B-V₂O₅
functional: DFT-r2SCAN
electronic part of the relative permittivity (εel): 8.09
measured: V2O5 (Pmmn): electronic permittivity 4

two-layer pseudowollastonite (CaSiO₃)
functional: DFT-HSE06
electronic part of the relative permittivity (εel): 2.61
lowest Γ-point optical vibrational wavenumber: 70 cm-1
frequency of the highest optical mode at the Γ point (LO–TO splitting included): 1178 cm-1

Li₂GeO₃ (space group No. 9)
functional: DFT-r2SCAN
electronic part of the relative permittivity (εel): 2.87
lowest Γ-point optical vibrational wavenumber: 140 cm-1
frequency of the highest optical mode at the Γ point (LO–TO splitting included): 892 cm-1
mean infrared-active phonon frequency: 319 cm-1

beta-K2CO3 (space group C2/c)
functional: DFT-HSE06
electronic part of the relative permittivity (εel): 2.20
lowest Γ-point optical vibrational wavenumber: 65 cm-1
frequency of the highest optical mode at the Γ point (LO–TO splitting included): 1554 cm-1

cesium cerium fluoride (Cs₂CeF₆) (space group No. 164)
functional: DFT-r2SCAN
electronic part of the relative permittivity (εel): 2.37
lowest Γ-point optical vibrational wavenumber: 37 cm-1
frequency of the highest optical mode at the Γ point (LO–TO splitting included): 507 cm-1

NbO₂I (space group No. 62)
functional: DFT-r2SCAN
electronic part of the relative permittivity (εel): 6.14

beryllium hafnium fluoride (BeHfF₆) (space group No. 15)
functional: DFT-r2SCAN
electronic part of the relative permittivity (εel): 2.08
lowest Γ-point optical vibrational wavenumber: 32 cm-1
frequency of the highest optical mode at the Γ point (LO–TO splitting included): 939 cm-1

PbCl2-type BaCl₂
functional: DFT-r2SCAN
electronic part of the relative permittivity (εel): 3.11

elpasolite InNaK₂F₆
functional: DFT-HSE06
electronic part of the relative permittivity (εel): 1.93
lowest Γ-point optical vibrational wavenumber: -79 cm-1
frequency of the highest optical mode at the Γ point (LO–TO splitting included): 528 cm-1

Hf2(CN2)N2 (space group P-3m1)
functional: DFT-r2SCAN
electronic part of the relative permittivity (εel): 5.95
lowest Γ-point optical vibrational wavenumber: 116 cm-1
frequency of the highest optical mode at the Γ point (LO–TO splitting included): 2238 cm-1
mean infrared-active phonon frequency: 212 cm-1

aluminum vanadium oxide (AlVO₄) (space group No. 227)
functional: DFT-r2SCAN
electronic part of the relative permittivity (εel): 4.02
lowest optical phonon frequency: 153 cm-1
frequency of the highest optical mode at the Γ point (LO–TO splitting included): 1049 cm-1
negative-permittivity bandwidth in the 770–1250 cm⁻¹ range: 205 cm-1

lithium scandium oxide (LiScO₂) (space group No. 141)
functional: DFT-r2SCAN
electronic part of the relative permittivity (εel): 3.94
lowest optical phonon frequency: 150 cm-1
frequency of the highest optical mode at the Γ point (LO–TO splitting included): 768 cm-1
in-phase vibration frequency of Li and its periodic replicas: 347 cm-1

BiPSeS₃ (space group No. 2)
functional: DFT-r2SCAN
electronic part of the relative permittivity (εel): 6.88

CaZnSe₄C₄N₄ (space group No. 1)
functional: DFT-r2SCAN
electronic part of the relative permittivity (εel): 3.03
lowest Γ-point optical vibrational wavenumber: 20 cm-1
frequency of the highest optical mode at the Γ point (LO–TO splitting included): 2205 cm-1

OsAsP (space group No. 31)
functional: DFT-r2SCAN
electronic part of the relative permittivity (εel): 17.08
lowest Γ-point optical vibrational wavenumber: 146 cm-1
frequency of the highest optical mode at the Γ point (LO–TO splitting included): 488 cm-1

cesium sodium lithium chloride (CsNaLi₃Cl₅) (space group No. 26)
functional: DFT-r2SCAN
electronic part of the relative permittivity (εel): 2.44
lowest Γ-point optical vibrational wavenumber: 24 cm-1
frequency of the highest optical mode at the Γ point (LO–TO splitting included): 445 cm-1
mean infrared-active phonon frequency: 103 cm-1